First-principles data

DFT (LDA) gives a (1 1 0)-oriented surface of α-KBH4 in F-43m (9.5 Å thick layer) an ionisation energy of 6.6 eV.
DFT-PBE gives a (11-20)-oriented surface of HgGeNAs in P3m1 (3.9 Å thick layer) an E_vac − E_CBM of 3.6 eV.